First-principles data

Q: What does HSE06 give for CsHS2O7 in P-1?
A: The formation energy from the elements is -1.5 eV per atom.

Task: estimate the HSE12 result for neutral Va_Br (site 1 of 2) in ReCs2FBr5 in I4mm (36-site supercell) (remark: not the ground state; doubtful).
Answer: calculated maximum gap around the Fermi energy 2.011 eV

Q: What does r2SCAN give for F substituting for O in AuO in I41/a (1 in 16)?
A: The ΔE_sub is -0.2 eV.

Task: estimate the r2SCAN+SOC result for PdMgCa(001) in Pnma (thickness t = 12.6 Å).
Answer: calculated band gap 0.0 eV

Task: estimate the TM result for neutral Va_Ir (site 1 of 3) in CuIr3Hf4 in Pmm2 (32-site supercell).
Answer: density of electronic states g(E) within roughly 0.4 eV on either side of the Fermi level 0.655 states/eV per atom

Q: What does vdW-DF2 give for MgLi3O in R-3m?
A: The density of electronic states g(E) within roughly 0.4 eV on either side of the Fermi level is 0.412 states/eV per atom.

Task: estimate the vdW-DF-cx result for Sr_La in Ru2YLaSi2 in P4mm (x_Sr = 12.5%).
Answer: density of electronic states g(E) within roughly 0.4 eV on either side of the Fermi level 0.648 states/eV per atom

Q: What does HISS give for the (100) surface of Na4GaI5 in C2/m (13.1 Å film)?
A: The CBM depth below vacuum is 1.9 eV.

Task: estimate the EAM (force field) result for Cu2Ni3Co in P3m1.
Answer: c44 61.88 GPa, isotropic Poisson ratio (VRH) 0.293, isotropic aggregate VP 5.266 km s⁻¹, polycrystalline transverse sound velocity 2.849 km s⁻¹ and Debye temperature (elastic) 422.6 K

Task: estimate the N12 result for Fe_Al in AlPt3 in I4/mcm (1/8 substitution) (remark: doubtful).
Answer: total spin moment ms of the cell 4.673 μ_B

Q: What does PBEsol+DMFT give for Cl_Br in NbBr2I2 in Immm (1/12 substitution)?
A: The maximum long-time d-shell magnetic moment in the paramagnetic phase is 0.093 μ_B and the largest instantaneous d-shell magnetic moment is 1.609 μ_B.

Task: estimate the PBEsol result for neutral Va_Sb in a sheet of Cu2Sb2Se5 (36 atoms per supercell, pure elements as reference).
Answer: formation enthalpy 1.0 eV

Q: What does PBEsol give for Cd_Cu in rhombohedral CuLaO3 (x_Cd = 12.5%)?
A: The density of electronic states g(E) within roughly 0.4 eV on either side of the Fermi level is 0.261 states/eV per atom.

Q: What does vdW-DF2 give for TaWS3Se in Pm?
A: The density of electronic states g(E) within roughly 0.2 eV on either side of the Fermi level is 0.429 states/eV per atom.

Q: What does PBEsol give for PtMg2 in I4/mcm (remark: doubtful)?
A: The density of electronic states g(E) within roughly 0.2 eV on either side of the Fermi level is 0.201 states/eV per atom.

Q: What does AM05 give for GaIn4As4Sb(010) in Imm2 (thickness t = 8.6 Å)?
A: The calculated band gap is 0.7 eV.